Calculated properties

Formula & Symmetry & Theory & Result \\
\hline
MnSn$_{2}$SbS$_{5}$ & Cmc2$_{1}$ & r2SCAN+rVV10 & mean Bader basin volume (Mn) 11.7 Å³; mean Bader basin volume (Sn) 23.0 Å³; mean Bader basin volume (Sb) 21.1 Å³; mean Bader basin volume (S) 26.8 Å³ \\
Ta15W & Pm-3m & r2SCAN & mean Bader basin volume (Ta) 17.7 Å³; mean Bader basin volume (W) 20.3 Å³ \\
Rh4IrPt5 & P-1 & r2SCAN & mean Bader basin volume (Rh) 13.4 Å³; mean Bader basin volume (Ir) 15.0 Å³; mean Bader basin volume (Pt) 15.4 Å³ \\
Ir2PdZn8 & Immm & r2SCAN & mean Bader basin volume (Ir) 20.4 Å³; mean Bader basin volume (Pd) 17.7 Å³; mean Bader basin volume (Zn) 12.4 Å³ \\
C$_{11}$H$_{10}$N$_{4}$O$_{3}$S$_{2}$ & P$\bar{1}$ & r2SCAN+rVV10 & mean Bader basin volume (C) 8.8 Å³; mean Bader basin volume (H) 6.5 Å³; mean Bader basin volume (O) 16.9 Å³; mean Bader basin volume (N) 15.8 Å³; mean Bader basin volume (S) 15.3 Å³ \\
La$_{8}$PtAs$_{3}$Te$_{4}$ & R$\bar{3}$m & r2SCAN+rVV10 & mean Bader basin volume (La) 23.7 Å³; mean Bader basin volume (Pt) 37.0 Å³; mean Bader basin volume (As) 35.8 Å³; mean Bader basin volume (Te) 42.6 Å³ \\
Y3ScIn2 & Cmmm & r2SCAN & mean Bader basin volume (Y) 20.1 Å³; mean Bader basin volume (Sc) 21.3 Å³; mean Bader basin volume (In) 40.9 Å³ \\
HfTiMoAl & F$\bar{4}$3m & r2SCAN & mean Bader basin volume (Hf) 15.7 Å³; mean Bader basin volume (Ti) 11.3 Å³; mean Bader basin volume (Mo) 24.0 Å³; mean Bader basin volume (Al) 18.0 Å³ \\
Nb$_{2}$Pd$_{8}$Ga & Immm & r2SCAN & mean Bader basin volume (Nb) 12.9 Å³; mean Bader basin volume (Pd) 16.8 Å³; mean Bader basin volume (Ga) 11.2 Å³ \\
Rh$_{2}$TaGe & Cmcm & r2SCAN & mean Bader basin volume (Rh) 16.8 Å³; mean Bader basin volume (Ta) 13.5 Å³; mean Bader basin volume (Ge) 13.6 Å³ \\
Ca$_{3}$Dy$_{2}$UN$_{6}$ & C2/m & r2SCAN & mean Bader basin volume (Ca) 12.3 Å³; mean Bader basin volume (Dy) 14.1 Å³; mean Bader basin volume (U) 15.1 Å³; mean Bader basin volume (N) 16.1 Å³ \\
K$_{2}$In$_{3}$GaI$_{6}$ & C2/m & r2SCAN+rVV10 & mean Bader basin volume (K) 22.3 Å³; mean Bader basin volume (In) 32.8 Å³; mean Bader basin volume (Ga) 26.2 Å³; mean Bader basin volume (I) 53.3 Å³ \\